Computed values

crystal  space group  system  functional  theoretical widest gap in the density of states around EF [eV]  theoretical energy of the lowest unoccupied state relative to the highest occupied state [eV]
Sn6SiO8  F-43m, no. 216  substitutional Ge impurity at the Sn site, 16.7% Ge doping  LAK  1.984  1.984
LuBi2O4I  P4/mmm, no. 123  -  HSE06  2.236  2.236